DFT results

formula, symmetry, method, remark, result
NdCuO3, #167, hybrid DFT (HSE06), 4f moments left out, maximum on-site magnetic moment 1.00 μB; magnetisation μ0M 0.00 T
CsCd4Fe5S12, #1, DFT (r2SCAN), -, maximum on-site magnetic moment 3.52 μB; magnetisation μ0M 0.00 T; FM stabilisation energy against the most favourable competing order -332 meV per magnetic atom